First-principles data

crystal, space group, method, E_form [eV per atom]
CsLiCd3Te4, R3m, r²SCAN, -0.81
CaPtSb2, P4/nmm, r²SCAN, -0.73